First-principles data

Cs3FeCl5 (space group Cmcm) by r²SCAN+U => atomic volume 32.2 Å³ per atom